We ran PBEsol on a Re substitutional on Bi in tetradymite-type Bi₂Se₂Te (1 out of 14) and found that its calculated gap between the highest occupied and lowest unoccupied levels is 0.000 eV.

When Pb substituting for Ag in AgCo2GaF8 (space group Cmmm) (1 in 4) is calculated with vdW-DF2 (remark: not the ground state), the calculated gap between the highest occupied and lowest unoccupied levels is 0.000 eV.

We ran Hartree-Fock on a K substitutional on Ba in rhombohedral barium osmium fluoride (BaOsF₆) (space group No. 166) (1 out of 4) and found that its calculated gap between the highest occupied and lowest unoccupied levels is 0.000 eV.

We ran TM on a neutral Al monovacancy (next to 3 P and 1 Sb) in trigonal Ga₄Al₂P₃Sb₃ (space group No. 156) (supercell size: 36 atoms) and found that its calculated gap between the highest occupied and lowest unoccupied levels is 0.000 eV.

When a neutral F vacancy in CsNaPbF6 (space group P312) (27-atom cell) is calculated with evGW0@r2SCAN, the calculated gap between the highest occupied and lowest unoccupied levels is 4.378 eV.

When a neutral Pb-on-S antisite in Pb7S2Se2Te3 (space group C2/m) (42-atom cell) is calculated with r2SCAN, the calculated gap between the highest occupied and lowest unoccupied levels is 0.059 eV.

We ran PBEsol on an As substitutional on Te in triclinic Ag₂ZnSnS₃Te (space group No. 1) (1 out of 4) (remark: doubtful: the moment doesn't fit the electron count, so bands are partly filled on this k-mesh) and found that its calculated gap between the highest occupied and lowest unoccupied levels is 0.000 eV.

We ran M05-2X on a neutral W monovacancy (site 3 of 4) in orthorhombic ordered WS₀.₅Se₁.₅ (space group No. 25) (supercell size: 24 atoms) (remark: doubtful: the moment doesn't fit the electron count, so bands are partly filled on this k-mesh) and found that its calculated gap between the highest occupied and lowest unoccupied levels is 0.000 eV, its total spin moment ms of the cell is 1 μ_B and its maximum local spin moment is 0.340 μ_B.

When a Fe substitutional on Al (next to 3 C) in rhombohedral Al₆C₃N₂ (space group No. 166) (1 out of 24) is calculated with r2SCAN (remark: doubtful: the moment doesn't fit the electron count, so bands are partly filled on this k-mesh), the calculated gap between the highest occupied and lowest unoccupied levels is 0.000 eV.

When a P substitutional on O (site 4 of 11) in triclinic bismuth tantalum oxide (Bi₄Ta₂O₁₁) (space group No. 2) (1 out of 22) is calculated with r2SCAN, the calculated gap between the highest occupied and lowest unoccupied levels is 0.917 eV.

When a neutral Sb monovacancy (site 2 of 6) in triclinic In₃Ga₄AsSb₆ (space group No. 1) (supercell size: 28 atoms) is calculated with optB86b-vdW, the calculated gap between the highest occupied and lowest unoccupied levels is 0.000 eV.

When triclinic cadmium tin selenide (CdSnSe₂) (space group No. 2) is calculated with rev-vdW-DF2, the calculated gap between the highest occupied and lowest unoccupied levels is 0.000 eV.

We ran HSE06 on a neutral O monovacancy in rhombohedral yttrium oxide (YO) (space group No. 166) (supercell size: 28 atoms) and found that its calculated gap between the highest occupied and lowest unoccupied levels is 0.027 eV.

When triclinic strontium vanadium oxide (SrV₄O₁₀) (space group No. 2) is calculated with HSE06, the calculated gap between the highest occupied and lowest unoccupied levels is 2.686 eV and the maximum local spin moment is 0.759 μ_B.

We ran PBEsol on a neutral Cd monovacancy (site 5 of 6) in rhombohedral cadmium zinc telluride (Cd₆ZnTe₇) (space group No. 160) (supercell size: 42 atoms) and found that its calculated gap between the highest occupied and lowest unoccupied levels is 0.000 eV.

When Ag substituting for Fe in epsilon-FeSi (space group P213) (1 in 32) is calculated with LDA (remark: doubtful: the moment doesn't fit the electron count, so bands are partly filled on this k-mesh), the calculated gap between the highest occupied and lowest unoccupied levels is 0.000 eV.